B substituting for Si at the metastable form of the coincidence interface of C54 TiSi2(001) with N-terminated TiN(111), 1.38 nm² per solute atom, 7:19 coincidence of surface unit cells, 4.2° in-plane rotation, strain in TiN of -3.1% and -3.6%, a-axis shortest and c-axis longest
functional: r2SCAN
remark: not checked against measurements; an idealized interface, with no sites tried inside the TiN; the clean interface may be only metastable; the fracture surfaces are metastable; may depend strongly on the coverage; the host has moments that may be an artifact; the conductor would break within itself first
free-surface segregation energy from a substitutional site in bulk TiSi2 (negative if bound) (solute on the TiSi2 fracture surface): -2.12 eV